Task: estimate the DFT (PBEsol) result for Fe2CoMn in P4/mmm, #123.
Answer: net magnetic moment μ 1.9 μB per atom

Q: What does r2SCAN meta-GGA give for CaCu5-type LaNi5 in P6/mmm (+1% biaxial strain in the (0001) plane, other dimensions held)?
A: The net magnetic moment μ is 0.3 μB per atom.

Task: estimate the DFT-LDA result for Mn2PdSSe2 in P3m1, #156.
Answer: net magnetic moment μ 1.3 μB per atom

Task: estimate the DFT (PBE) result for Nb5Ni4Cu4 in I4/m.
Answer: net magnetic moment μ 0.0 μB per atom

Q: What does PBE+U give for Sr4V2AgO9 in Fmm2, #42?
A: The net magnetic moment μ is 0.1 μB per atom.

Task: estimate the DFT (PBEsol) result for B2 MnRh (under biaxial strain of -1% in the (001) plane).
Answer: net magnetic moment μ 2.0 μB per atom

Task: estimate the r2SCAN meta-GGA result for SrMnGaF7 in C2.
Answer: net magnetic moment μ 0.0 μB per atom

Q: What does DFT (PBE) give for CoTaSi2 in Pnma, #62?
A: The net magnetic moment μ is 0.0 μB per atom.

Task: estimate the DFT (PBE) result for MnSbO3 in C2/c (spins ferromagnetic).
Answer: net magnetic moment μ 0.8 μB per atom

Q: What does DFT-LDA give for Cr5NiTe6 in P-3m1, #164?
A: The net magnetic moment μ is 1.1 μB per atom.

Q: What does r2SCAN meta-GGA give for Cd2FeGaO5 in Cc, #9?
A: The net magnetic moment μ is 0.0 μB per atom.

Q: What does MS2 give for Pb2ZrRuO6 in Amm2?
A: The net magnetic moment μ is 0.2 μB per atom.

Task: estimate the PW91 result for a nanosheet of VPtS2Se2 (fixed VSnS2Se2 cell).
Answer: net magnetic moment μ 0.2 μB per atom

Q: What does DFT (PBE) give for Mn2Fe3Co3 in Pmm2, #25 (remark: doubtful)?
A: The net magnetic moment μ is 0.3 μB per atom.

Task: estimate the r2SCAN+rVV10 result for ScBi2FeO6 in R3, #146.
Answer: net magnetic moment μ 0.5 μB per atom

Task: estimate the r2SCAN meta-GGA result for NiGa2O4 in I4/mmm.
Answer: net magnetic moment μ 0.2 μB per atom

Task: estimate the DFT (PBEsol) result for alpha-Fe (under biaxial strain of +4.5% in the (111) plane).
Answer: net magnetic moment μ 2.2 μB per atom
Measurements on unstrained Fe (Im-3m) find a saturation moment per atom of 2.22 μB (ground state).

Task: estimate the r2SCAN+rVV10 result for MgVPCl in P4/mmm, #123.
Answer: net magnetic moment μ 0.0 μB per atom

Q: What does DFT (PBE) give for Cu3FeSb2 in P4mm, #99?
A: The net magnetic moment μ is 0.5 μB per atom.

Q: What does HSE06 hybrid DFT give for a sheet of FeBr2 (on the lattice of FeCl2)?
A: The net magnetic moment μ is 1.3 μB per atom.

Task: estimate the r2SCAN meta-GGA result for Fe3CoPdAu in Amm2 (on the lattice of Fe3CoPdNi).
Answer: net magnetic moment μ 1.7 μB per atom

Q: What does WC give for MnHg2Sn2 in Fmmm, #69?
A: The net magnetic moment μ is 0.2 μB per atom.

Task: estimate the DFT (PBE) result for Sc2FeSi2 in C2/m, #12.
Answer: net magnetic moment μ 0.0 μB per atom

Q: What does PW91 give for K2NiF4 in I4/mmm, #139 (+3.38% shear, axes [100] and [001])?
A: The net magnetic moment μ is 0.0 μB per atom.

Task: estimate the r2SCAN meta-GGA result for FePtNi2 in Pmm2.
Answer: net magnetic moment μ 1.2 μB per atom

Task: estimate the TPSS result for CuCrS2 in R-3m, #166 ([0001] axis strained uniaxially by -3%).
Answer: net magnetic moment μ 0.0 μB per atom

Q: What does vdW-DF-cx give for a nanosheet of FeNiBr4?
A: The net magnetic moment μ is 1.0 μB per atom.

Q: What does r2SCAN meta-GGA give for AuFeO3 in Cm?
A: The net magnetic moment μ is 0.0 μB per atom.

Task: estimate the PBE+U result for Au2Zr2MnF14 in C2/m.
Answer: net magnetic moment μ 0.3 μB per atom

Q: What does DFT (PBE) give for Sc2Fe7P4 in Pmn21, #31?
A: The net magnetic moment μ is 0.4 μB per atom.

Q: What does DFT (PBEsol) give for Ca2FeTaO6 in P4/mmm?
A: The net magnetic moment μ is 0.3 μB per atom.

Q: What does DFT (PBEsol) give for RbFeH4 in P4/mmm, #123 (remark: not the ground state)?
A: The net magnetic moment μ is 0.0 μB per atom.